Task: estimate the PET-OMat-S (machine-learned potential) result for AlGa2ScN4 (space group #6) ([100], [010] shear strain component = +6.75%).
Answer: energy relative to the unstrained cell 13.65 meV/atom and shear stress 5.248 GPa

Q: What does rVV10 give for SiSe2 (silicon diselenide) (space group #164) (+2.25% (0001) biaxial strain, out-of-plane dimension fixed)?
A: The energy relative to the unstrained cell is 11.45 meV/atom and the mean in-plane stress, positive in tension is 3.522 GPa.

Task: estimate the rVV10 result for carbon dioxide-III (space group #64) (under biaxial strain of +2.25% in the (010) plane).
Answer: energy relative to the unstrained cell 0.736 meV/atom and mean in-plane stress, positive in tension 0.349 GPa

Task: estimate the r2SCAN meta-GGA result for CdZn4O5 (space group I4/mmm) (-2% biaxial strain in the (001) plane).
Answer: energy relative to the unstrained cell 6.729 meV/atom and mean in-plane stress, positive in tension -5.312 GPa